Simulation summary

Formula & Space group & System & measured & Method & Remark & Result \\
\hline
cubic zinc nitride & - & - & - & r²SCAN & - & rms displacement along one axis at 298 K (Zn) 0.088 Å; rms displacement along one axis at 298 K (N) 0.077 Å \\
NaBaP & P-62m, hexagonal & - & - & r2SCAN and r2SCAN+rVV10 & signs depend on the cell's orientation & ions' part of the Pockels coefficient (r11) -3.17 pm/V \\
Sr2ScTaO6 & P21/c & at 300 K & - & r²SCAN & - & frequency below which heat is carried (50%) 66 cm-1; frequency below which heat is carried (90%) 289 cm-1 \\
Y2Ti2O5Te2 & I4/mmm & at 300 K & - & r2SCAN+rVV10 & - & cubic forces at classical thermal displacements percent of harmonic 18; four phonon percent of heat carrying phonons scattering 5; tunnelling percent of conductivity 4 \\
Pd₃B & Pnma, orthorhombic & - & resistivity 10 μΩ cm (293 K) & r²SCAN & - & resistivity at 300 K 15.0 μΩ cm \\
Na2ZnO2 & P21/c & - & - & r²SCAN & - & static dielectric constant 8.9 \\
SrMgZn₂F₈ & Cmmm, orthorhombic & - & - & r²SCAN & has imaginary modes; without LO-TO splitting & highest zone-center phonon 511 cm-1 \\
AuSiAs & C2, monoclinic & - & - & r2SCAN + spin-orbit coupling & The undoped crystal's own electrons and holes change the coefficient by 10 μV/K or more up to 10¹⁸ per cm³ at 600 K and up to 10¹⁹ at 900 K, and the second set's often at heavier doping and lower temperature too. Those values hang on the gap, and on giving electrons and holes the same relaxation time. r2SCAN usually makes a gap too narrow. HSE06 gives these bands a gap of 0.78 eV & undoped conductivity over relaxation time (third, 300 K) 1.6e-05 ×10¹⁸ per Ω m s; undoped conductivity over relaxation time (third, 600 K) 0.020 ×10¹⁸ per Ω m s; undoped conductivity over relaxation time (third, 900 K) 0.30 ×10¹⁸ per Ω m s \\
C2H3K2O5P & P21/c & - & - & r2SCAN+rVV10 & - & rms displacement at 298 K (O, a) 0.130 Å; rms displacement at 298 K (O, b) 0.138 Å; rms displacement at 298 K (O, c) 0.155 Å \\
monoclinic potassium hexachlorotellurate & - & valence-band holes & - & HSE06 + spin-orbit coupling & - & Seebeck coefficient at 900 K (doping 1e+18 per cm³) 766 μV/K; Seebeck coefficient at 900 K (doping 1e+19 per cm³) 568 μV/K; Seebeck coefficient at 900 K (doping 1e+20 per cm³) 369 μV/K; Seebeck coefficient at 900 K (doping 1e+21 per cm³) 168 μV/K \\
ordered Ba₁.₅Sr₀.₅CaMoO₆ & P-4m2, tetragonal & - & - & r²SCAN & - & largest electrons' part of the Pockels coefficient 0.06 pm/V \\
CaVO₂ & R-3m, rhombohedral & - & - & r2SCAN+U and HSE06 & - & highest polar longitudinal frequency 605 cm-1 \\